Computed values

formula; system; method; remark; electric quadrupole coupling constant C_Q of the O-17 nucleus [MHz]
underdense amorphous InGaZnO4 of density 5.24 g/cm³; "O atom (bonded to 1 Ga and 2 Zn; 2.71 Å from the defect) at interstitial H (charge -1; as H on metal; nearest metals In at 1.8 Å, Zn at 2.0 Å, Zn at 2.4 Å, Zn at 2.5 Å and In at 3.2 Å)"; HSE06 on r2SCAN geometries; "such values missed their lab check; a learned potential made the glass; usually not the lowest form at this charge"; 4.90